First-principles data

A 2D sheet of hafnium disulfide (HfS2) (P6_3mc) (1-layer-thick film) was studied in DFT-LDA, where its cleaving energy equals 0.2 J m⁻².